formula, space group, system, theory, remark, result
Sr4BiSe2I, I4/mmm, (105) surface, DFT-r2SCAN, perhaps lowered by a distortion, E_surf 0.41 J/m2
ScGaS3 (scandium gallium sulfide), "Pnma, no. 62", -, DFT-HSE06, -, theoretical minimum direct band gap 3.13 eV; bandgap calculated with spin–orbit coupling (SOC) 3.02 eV
RuBe2 intermetallic, "P-62m, no. 189", -, DFT-r2SCAN, -, volume per atom 10.5 Å³ per atom
AlCuO6Sc2Zn, "P2/m, no. 10", -, DFT-r2SCAN, -, density 4.49 g/cc; formation energy with respect to competing phases 37 meV per atom; E_coh 5.95 eV atom⁻¹
CsPt2GaSe6 (cesium platinum gallium selenide), "P2/m, no. 10", -, r2SCAN+rVV10, -, theoretical bandgap energy 0.49 eV
RbMgAlP2, P21/c, -, DFT-r2SCAN, -, density 2.69 g/cc; E_coh 3.38 eV atom⁻¹
YCuAl intermetallic, "P-62m, no. 189", (0001) face, DFT-r2SCAN, -, E_surf 1.58 J/m2
Y3Bi2I2, R-3m, -, r2SCAN+D4, -, modulus of elasticity in shear 15 GPa; E 39 GPa
WCoB3, Cmcm, -, DFT-r2SCAN, -, total magnetic moment per atom 0.00 μ_B/atom
ZrGa2Si (zirconium gallium silicide), "Cmcm, no. 63", -, DFT-r2SCAN, -, formation enthalpy -0.43 eV atom⁻¹
PtZn3 intermetallic, "P63/mmc, no. 194", (10-10) face, DFT-r2SCAN, -, work function Φ 4.47 eV
NiO7ReSb, "P-3, no. 147", -, r2SCAN+U+rVV10, -, theoretical bandgap energy 3.46 eV